We ran HSE06 on Li2GaO2F (P-3m1) (cell parameters taken from Li2AlO2F) and found that its computed Eg^dir is 7.092 eV.
We ran rev-vdW-DF2 on Zn3InAlS6 (R3m) (cell parameters taken from Zn3GaAlS6) and found that its computed Eg^dir is 0.244 eV.
We ran HSE06 on CdHg4Zn3S8 (P3m1) and found that its computed Eg^dir is 1.083 eV.
When CaHfSe3 (P-1) is calculated with r²SCAN+rVV10+SOC, the computed Eg^dir is 0.598 eV.
When SrAl2C2 (P-3m1) (ε_biax = +0.8% in the (0001) plane) is calculated with WC, the computed Eg^dir is 1.311 eV.
We ran B1WC on Ag2CdGeS4 (I-42m) and found that its computed Eg^dir is 1.537 eV. Measurements on Ag2CdGeS4 (orthorhombic, Pna2_1, Pna21) find a band gap of 2.32 eV.
We ran SCAN+rVV10 on cuprite cuprous oxide (ε_biax = -1.5% in the (111) plane) and found that its computed Eg^dir is 0.759 eV. Measurements on unstrained Cu2O (cuprite, Pn-3m) find a band gap of 2.2 eV.
We ran BEEF-vdW on 1:2 ordered perovskite barium calcium tantalate (shear strain of +1.5% between the [1-100] and [11-20] directions) and found that its computed Eg^dir is 3.509 eV.